At the TASK level, an O vacancy with added N near the interface of amorphous Al2O3 on amorphous InGaZn4O7 (1.0 Å into the amorphous InGaZn4O7 from interface 1) (remark: one site in one model; shallow levels aren't counted; includes a wider rearrangement of the stack) shows a stable charge with the Fermi level at the VBM of amorphous InGaZn4O7 of 3 e and a stable charge with the Fermi level at the CBM of amorphous InGaZn4O7 of -1 e.
According to DFT-HSE06, interstitial O near the interface of amorphous HfO2 on amorphous InGaZn4O7 (0.5 Å into the amorphous InGaZn4O7 from interface 1, bonded to 1 Ga + 1 Hf + 1 O at charge 0, bonded to 1 Ga + 1 Hf + 2 Zn at charge -2) (remark: one site in one model; shallow levels aren't counted) has a stable charge with the Fermi level at the VBM of amorphous InGaZn4O7 of 0.00 e and a stable charge with the Fermi level at the CBM of amorphous InGaZn4O7 of -2 e.